## a 6-layer stack of WSe2 in AbA CaC AbA BcB AbA BcB stacking, sites lettered from the bottom, anions in capitals
r2SCAN+rVV10 results
remark: not checked against measurements
site-averaged electrostatic potential difference φ_2 − φ_1 (layers indexed bottom to top): 53.9 mV
Δn_e transferred upwards from layer 1 to layer 2: -1.52 ×10¹² cm⁻²
site-averaged electrostatic potential difference φ_3 − φ_2 (layers indexed bottom to top): -47.8 mV
Δn_e transferred upwards from layer 2 to layer 3: 1.48 ×10¹² cm⁻²
site-averaged electrostatic potential difference φ_4 − φ_3 (layers indexed bottom to top): -47.8 mV
Δn_e transferred upwards from layer 3 to layer 4: 1.47 ×10¹² cm⁻²

## 5-layer stack of InSe in AbbA BccB AbbA CaaC AbbA stacking, stacking listed bottom to top, anions in uppercase
rev-vdW-DF2 results
remark: not checked against measurements
site-averaged electrostatic potential difference φ_2 − φ_1 (layers indexed bottom to top): 10.3 mV
site-averaged electrostatic potential difference φ_3 − φ_2 (layers indexed bottom to top): 12.4 mV
site-averaged electrostatic potential difference φ_4 − φ_3 (layers indexed bottom to top): 7.4 mV
site-averaged electrostatic potential difference φ_5 − φ_4 (layers indexed bottom to top): -32.5 mV